Computed values

- PdIn$_{2}$ (I4/mcm, No. 140), under biaxial strain of +1.6% in the (100) plane, other dimensions fixed: DFT (PBEsol) lowest optical phonon at the zone centre (negative if imaginary) 73.94 cm⁻¹